With r²SCAN, we obtain for Pd3TlH in Pm-3m a density of 12.72 g/cm³, a cohesive energy of 3.63 eV/atom and a states at Fermi level of 0.079 per eV per atom.